Simulation summary

Crystal; Symmetry; Method; Wavelength (dip in reflectance) [nm]; Reflectance (dip in reflectance) [%]
Zn4CoY; F-43m; DFT (r2SCAN); 600; 58